According to RPBE on r²SCAN geometries, dissolved Fe in ScAl (space group Pm-3m) (rich limits set by the pure elements or spontaneous vacancies, ignoring other compounds) (remark: the same calculation in r2SCAN missed its lab check; this route is in doubt) has an equilibrium activation energy Q for diffusion via Al vacancies in the Sc-rich limit, measured from its lowest-energy site of 2.82 eV and an activation energy for Al-vacancy-mediated diffusion at equilibrium under Al-rich conditions, referenced to the most stable site of 3.78 eV.
At the PBEsol on r²SCAN geometries level, Mg dissolved in intermetallic PtAl2 (space group Fm-3m) (chemical-potential range limited by precipitation of the pure elements or by vacancies forming spontaneously, without other compounds as competing phases) (remark: the same calculation in r2SCAN missed its lab check) shows an equilibrium activation energy Q for diffusion via Al vacancies in the Pt-rich limit, measured from its lowest-energy site of 2.05 eV and an activation energy for Al-vacancy-mediated diffusion at equilibrium under Al-rich conditions, referenced to the most stable site of 3.35 eV.